C₁₆H₁₃NO₅ in P1̄ by r2SCAN+rVV10 -> d_NN(C–H) 1.08 angstrom, d_NN(C–O) 1.22 angstrom, d_NN(O–N) 1.23 angstrom, shortest C–C bond length 1.36 angstrom
ZrAgZn17 in R3m by r2SCAN -> shortest Zn–Zn bond length 2.49 angstrom, d_NN(Ag–Zn) 2.72 angstrom, d_NN(Zr–Zn) 3.01 angstrom
Zr8C5 in P4332 by r2SCAN -> d_NN(Zr–C) 2.27 angstrom
F2 O1 Rb4 in Pbam by r2SCAN+rVV10 -> d_NN(Rb–O) 2.65 angstrom, d_NN(Rb–F) 2.83 angstrom
Au1 In1 Sr1 in P6̄m2 by r2SCAN -> d_NN(Au–In) 2.79 angstrom, d_NN(Sr–Au) 3.46 angstrom
K1 Rb1 Te1 in Pnma by r2SCAN+rVV10 -> d_NN(K–Te) 3.43 angstrom, d_NN(Rb–Te) 3.72 angstrom
CsHgFe2Cl8 in C2 by r2SCAN+U+rVV10 -> d_NN(Fe–Cl) 2.22 angstrom, d_NN(Hg–Cl) 2.56 angstrom, d_NN(Cs–Cl) 3.47 angstrom
N1 O2 Sr1 Ta1 in Ama2 by r2SCAN -> d_NN(Ta–N) 1.96 angstrom, d_NN(Ta–O) 1.99 angstrom, d_NN(Sr–O) 2.55 angstrom